Simulation summary

According to r²SCAN, CeNiSn3 in Cmmm has a net magnetic moment μ of 0.00 μB/atom.
According to r²SCAN, Hf$_2$MnCo$_3$ in R$\bar{3}$m, #166 has a net magnetic moment μ of 0.91 μB/atom.
At the r²SCAN level, EuAl$_2$Si$_2$O$_8$ in P$\bar{3}$, #147 shows a net magnetic moment μ of 0.54 μB/atom.
At the r²SCAN level, Sc$_2$CoAs in P2$_1$/m, #11 shows a net magnetic moment μ of 0.00 μB/atom.
According to r²SCAN, La$_6$ZnIn in I4/mmm, #139 has a net magnetic moment μ of 0.00 μB/atom.
According to r2SCAN+U, Ac4Cu3MnO12 in Im-3m has a net magnetic moment μ of 0.00 μB/atom.
According to r²SCAN, AuSb$_2$O$_6$ in P2$_1$/c, #14 has a net magnetic moment μ of 0.00 μB/atom.
According to r²SCAN, TiVPt14 in P4/mmm has a net magnetic moment μ of 0.00 μB/atom.
According to r²SCAN, ZrW3Fe8 in P3m1 has a net magnetic moment μ of 1.65 μB/atom.
At the r2SCAN+rVV10 level, K$_2$CrNp$_2$S$_6$ in C2/m, #12 shows a net magnetic moment μ of 0.91 μB/atom.
At the r2SCAN+U level, SrCrF$_5$ in P2$_1$2$_1$2$_1$, #19 shows a net magnetic moment μ of 0.00 μB/atom.
At the r²SCAN level, Zr5MnSb2 in I4/mcm shows a net magnetic moment μ of 0.00 μB/atom.
At the r²SCAN level, Hf$_2$Co$_3$Cu$_4$ in Fmmm, #69 shows a net magnetic moment μ of 0.40 μB/atom.
According to r2SCAN+U, SrBiCr$_2$O$_6$ in P1, #1 has a net magnetic moment μ of 0.00 μB/atom.
According to r2SCAN+rVV10, CuC$_{10}$N$_3$H$_9$Cl$_2$ in C2, #5 has a net magnetic moment μ of 0.04 μB/atom.
According to r²SCAN, Zr2V4Co3N3 in C2/c has a net magnetic moment μ of 0.17 μB/atom.